According to r²SCAN+rVV10, (diisopropylamino)silane adsorbed on a full inhibitor layer of aniline (bound by aniline → C6H6N* + ½ H2; 1.9 per nm²) on bare Ru(0001) slab (1.57 nm² cell) has a shortest distance from the molecule's Si to the surface's Ru of 2.34 Å, a height of the precursor's Si relative to the undisturbed layer's topmost non-H atom of -0.4 Å and a Bader charge of the adsorbate of 0.14 e.
According to optB86b-vdW on r²SCAN geometries, Ru migration by the vacancy mechanism in MoP [P-6m2] (on P's site, paired with a vacancy of P) (remark: the same calculation in r2SCAN missed its lab check; an upper bound; a lower path may be missing) has a Q at fixed vacancy concentration of 1.11 eV.